{"compound": "sodium lanthanum yttrium sulfide (Na2LaYS4)", "space_group": "P2/m, monoclinic", "method": "r2SCAN", "computed energy band gap [eV]": 2.79}